Computed values

r²SCAN predicts that AuCuIn4 [P4/mmm] has a unit cell dimension a of 4.519 Å, a lattice constant c of 6.524 Å, a ρ of 8.973 g/cm³, a mean nearest-neighbor separation of 2.751 Å and a mean interatomic distance between gold and its 8 nearest neighbouring atoms of 2.842 Å.
vdW-DF gives the (110) Ni4CuSn surface [C2/m] (13.0 Å slab) a density of states N(E) averaged over approximately E_F ± 0.2 eV of 1.123 states/eV per atom.
mBEEF predicts that Ir on the Co site (11-fold site) in CaCo6As4 [P-6m2] (substituted fraction x = 1/18) (remark: doubtful: it includes the strain energy of another functional's geometry) has a substitutional energy of -0.10 eV.
r²SCAN predicts that the (10-10) Cd3SSe2 surface [P63mc] (3.7 Å slab) has an E_vac − E_CBM of 3.65 eV.
revTPSS predicts that Ba3CaPd2O6 [C2] (remark: doubtful) has a harmonic average of the effective mass of holes over crystal directions of 2.060 m0.
HSE06 predicts that In2Cu2Hf2SeS5 [Pm] has a calculated band gap of 1.22 eV.
GGA-PBEsol predicts that TbPtSb [F-43m] has a mean atomic volume of 23.3 Å^3/atom.
AM05 gives Ba2SrCaTe4 [P2/m] a calculated band gap of 1.51 eV.